We ran r2SCAN meta-GGA on the (100) face of Al2PtRhLa [P4/nmm, No. 129] (d_slab = 6.5 Å) and found that its computed band gap is 0.00 eV.

When the (100) face of Ag5Au3 [I-4m2, No. 119] (d_slab = 6.1 Å) is calculated with r2SCAN meta-GGA, the computed band gap is 0.00 eV.

When Zr4Ti2Ge3 [Amm2] is calculated with OFR2, the computed band gap is 0.00 eV.

When In4CdSb4S [R3m, No. 160] is calculated with DFT (PBEsol), the computed band gap is 0.00 eV.

When TiNi3 [I4/mmm] is calculated with TM, the computed band gap is 0.00 eV.

We ran DFT (PBEsol) on a (10-10) film of Nb2IrAl3 (about 9 Å thick (on the ordered crystal's own axes), with Cu for the outermost Al) and found that its computed band gap is 0.00 eV.

When the (100) face of BiAgF4 [I4_1md, No. 109] (d_slab = 11.5 Å) is calculated with DFT-LDA, the computed band gap is 1.85 eV.

We ran HSE06 hybrid DFT on the (100) surface of Cs2SnCl4Br2 [I4/mmm] (15.0 Å film) and found that its computed band gap is 3.56 eV.